Calculated properties

formula, system, functional, remark, mean length of the stretching bonds [Å]
amorphous SiO2 slab bearing 4.1 OH per square nanometer of surface, "band of the C-C stretch of CH3 bonded to C (mixed with the rock of CH3 bonded to C; one mode per cell) at the reacting site before the step O-H* + O-Ru(EtCp)* → (O)2Ru* + EtCpH (earlier: Ru(EtCp)(dmpd) binds at O-H and loses dmpd as Hdmpd; dmpd = 2,4-dimethylpentadienyl), in-plane cell area of 1.5 nm²", rev-vdW-DF2, "one small patch, and a learned potential made the glass", 1.530